Calculated properties

Crystal	Symmetry	System	Method	Remark	Result
(001) CrW₂ surface	Cmcm	6.5 Å thin film	PBEsol	-	N(E) within ~0.2 eV of EF 1.021 states/eV per atom
In4Al2NP5	Pm	neutral P interstitial, 24-atom cell	HSE06	-	theoretical largest gap near EF 0.712 eV; theoretical energy separation between the highest filled and lowest empty states 0.712 eV; total spin moment per cell 1 Bohr magnetons; largest atomic spin magnetic moment 0.248 Bohr magnetons
Rh₃Mn₂Sb	P-3m1	-	LDA	-	N(E) within ~0.4 eV of EF 0.732 states/eV per atom; spin polarization P close to the Fermi level -20.19 %; largest atomic spin magnetic moment 3.630 Bohr magnetons
ordered Hf₂.₅Zr₀.₅O	C2	-	PBEsol	-	N(E) within ~0.4 eV of EF 0.578 states/eV per atom; formation energy referenced to the P6322 phases of Zr₃O and Hf₃O 0.224 meV per atom
Y5AgIn4	P4/mmm	(101) surface, 10.5 Å film	MS-PBEl	doubtful: it includes the strain energy of another functional's geometry	surface energy γ 1.20 J/m²
(11-20) Co₂Rh₃Ru surface	P3m1	5.3 Å thin film	HSE06	-	net magnetic moment μ 1.60 Bohr magnetons per atom
Sc6InS4	P21/m	neutral In-on-S antisite (site 2 of 2), 44-atom cell, from the pure elements	r2SCAN+D3(BJ)	doubtful: it includes the strain energy of another functional's geometry	E_form 4.59 eV
WNb₃S₈	Cm	-	rVV10	-	cell parameter a 5.771 Å; b lattice parameter 3.332 Å; c 24.50 Å